Simulation summary

crystal & case & functional & remark & result \\
\hline
isolated neutral Mn–Au atom pair & most stable electronic state found, E = 0 for the dissociated atoms & scalar-relativistic PBE0 & not checked against measurements & interaction potential at an internuclear distance of 0.3 Å 10825.7 eV; interaction potential at an internuclear distance of 0.35 Å 7178.9 eV; interaction potential at an internuclear distance of 0.4 Å 4873.5 eV; interaction potential at an internuclear distance of 0.45 Å 3421.4 eV; interaction potential at an internuclear distance of 0.5 Å 2470.3 eV; interaction potential at an internuclear distance of 0.6 Å 1343.2 eV \\
hydroxylated monoclinic-phase HfO2 (-111), OH site density 2.3 per nm² terminal plus 2.3 per nm² bridging & reaction O-H* + HfCp(NMe2)3 → O-Hf(NMe2)3* + CpH (first ligand exchange), surface cell area 1.31 nm² & transition-state theory on rev-vdW-DF2//r²SCAN+rVV10 & r2SCAN+rVV10 missed its lab check on barriers; a higher saddle may lie on the way; a lower path may exist & base-10 logarithm of the rate constant (s⁻¹) at 100 °C, with the adsorbed state as the initial state 5.8; base-10 logarithm of the rate constant (s⁻¹) at 200 °C, with the adsorbed state as the initial state 7.3; base-10 logarithm of the rate constant (s⁻¹) at 300 °C, with the adsorbed state as the initial state 8.3; base-10 logarithm of the rate constant (s⁻¹) at 400 °C, with the adsorbed state as the initial state 8.9 \\
single N-for-O substitution in a low-density model of amorphous InGaZnO4 at 5.53 g/cm³ & original local environment of the O site: 1 Ga at 1.86 Å, 1 Zn at 1.94 Å, 2 In at 2.32 and 2.40 Å & HSE06 (relaxed in HSE06) & a learned potential made the glass; not checked against measurements, and a related check on crystals missed; one site in one model & trap depth Ec − Et (0/-1) 1.12 eV; trap level Et − Ev (0/-1) 1.56 eV \\
NH2 adsorbed on bare wurtzite ZnO(10-10) & coverage 0.75 per nm², intact & r²SCAN+rVV10 & a self-trapped state could be lower; the gap nearly closes, so it's sensitive to the cell and method & shortest N-Zn bond length between adsorbate and surface 2.02 Å; largest change in N-H bond length on adsorption -0.012 Å \\
AlN(10-10) with each surface Al terminated by one F and each surface N by one H & etch step *AlF + *NH + HCl(g) → *AlF-Cl + *NH-H (HCl splitting its H-Cl bond over AlF and NH), 0.93 nm² supercell & HSE06-D3(BJ)//r²SCAN+rVV10 & not checked against measurements & reaction barrier measured from the adsorbed initial state 2.25 eV; barrier height relative to the separated reactants 1.83 eV; reverse barrier height 0.26 eV \\
Al(CH3CH(CH2)CH3)3 + NiCl2 → Al(CH3CH(CH2)CH3)3Cl + NiCl (all species adsorbed, NiAl(110), Al/Ni termination) & - & rev-vdW-DF2 & this method puts whole depositions too far uphill & surface reaction energy ΔE, each adsorbate in its own cell 0.20 eV \\
bare W(110) & reaction [O]* + MoCl5 → Cl* + [O]MoCl4* at a full inhibitor layer of CF3COOH (bound by CF3COOH → C2OF3* + O* + ½ H2; 3.4 per nm²), 1.48 nm² cell, gas at 10 Pa & transition-state theory on optB88-vdW//r²SCAN+rVV10 & not checked against measurements; other bonds change too; the product can fall back, so it assumes a further step that takes 1 s; with estimated vibrations & log10 of the net turnover frequency in s⁻¹ at 250 °C, neglecting competing reactions 1.5; log10 of the net turnover frequency in s⁻¹ at 400 °C, neglecting competing reactions -2.0; log10 of the net turnover frequency in s⁻¹ at 550 °C, neglecting competing reactions -4.1 \\
*MoH2 → *MoH + *H over Mo(110) & - & harmonic transition-state theory on rev-vdW-DF2 & this method missed its lab check on barriers & log10 k_fwd (s⁻¹) at 200 °C 11.0; log10 k_fwd (s⁻¹) at 300 °C 11.4; log10 k_fwd (s⁻¹) at 400 °C 11.7; log10 of the reverse rate constant in s⁻¹ at 300 °C, per site at unit coverages 11.4 \\